| Formula | Symmetry | System | Theory | Substitution energy [eV] |
|---|---|---|---|---|
| tetragonal In$_{4}$CuAg$_{3}$Te$_{8}$ | P$\bar{4}$ | antimony on the tellurium site (next to 1 Ag, 1 Cu and 2 In), 1/16 substitution | GGA-PBEsol | 0.88 |
| tetragonal Ta$_{2}$Ti | I4/mmm | tin on the tantalum site, 1/18 substitution | GGA-PBEsol | -1.16 |